First-principles data

With r²SCAN, we obtain for a film, in (110) orientation, of O4TiV (about 14 Å thick ({112} on the underlying tetragonal axes), with S for the outermost O) a VBM depth below vacuum of 5.61 eV.
Calculations on substitutional Pb on the Nb site (Pb_Nb) (12-fold site) in tetragonal B2Nb3 (P4/mbm, tetragonal) (16.7% Pb) with r²SCAN yield a unit cell dimension a of 6.242 Å, a lattice parameter c of 3.405 Å, a mean distance between the dopant and its 12 nearest neighbours of 2.836 Å and a ΔV/V (per-atom volumes) of 4.524 %.
With MS-B86bl, we obtain for Nb substituting for Zr in ScZr4 (C2/m) (1 in 24) (remark: doubtful: it includes the strain energy of another functional's geometry) a ΔE_sub of 0.51 eV.
With HSE, we obtain for the (11-20) surface of Nb2V2CN3 (P3m1) (4.3 Å film) (remark: doubtful: it includes the strain energy of another functional's geometry) a specific surface energy of 2.81 J m-2.
With r²SCAN, we obtain for neutral Co on the Si site (Co_Si) (site 2 of 3) in tetragonal Ca2CoPt3Si4 (P-4m2, tetragonal) (30-atom cell) an average displacement of first-nearest-neighbor atoms away from the defect site of 0.083 Å and a maximum host-atom displacement of 0.111 Å.
Calculations on triclinic SSe3Sn2 (P-1, triclinic) with PET-OMat-S+D3(BJ) (machine-learned potential) yield a softest optical mode frequency at q = 0 (negative if unstable) of 71.27 cm⁻¹.
With SevenNet-l3i5 (machine-learned potential), we obtain for rhombohedral BaCuSr2 (R-3m, rhombohedral) a mean atomic volume of 46.4 A^3/atom.
Calculations on the (11-20) surface of trigonal F6GaNiTl (P312, trigonal) (7.8 Å film) with HISS yield an electron affinity (EA) of 2.55 eV.